r²SCAN on HSE06 geometries gives a Ni atom occupying an Al lattice site (Ni_Al) in corundum (alumina) (charge -1, spin 1, about C3 symmetry, nucleus: Al with 6 O at 1.81 to 1.99 Å, 3.21 Å from the atom with the most spin, mean of 3 alike) a ²⁷Al nuclear quadrupole coupling constant (NQCC) of -3.71 MHz and a spin density integrated over the atom's Voronoi cell of 0.001 electrons.
DD-PBE0 on HSE06 geometries predicts that a Li atom occupying an Al lattice site paired with a S atom occupying a N lattice site (Li_Al–S_N) in wurtzite aluminum nitride (charge 0, spin 1/2, about Cs symmetry, nucleus: Al with 4 N at 1.89 to 1.90 Å, 2.82 Å from the atom with the most spin) has a ²⁷Al nuclear quadrupole coupling constant (NQCC) of 1.56 MHz and a spin density integrated over the atom's Voronoi cell of -0.003 electrons.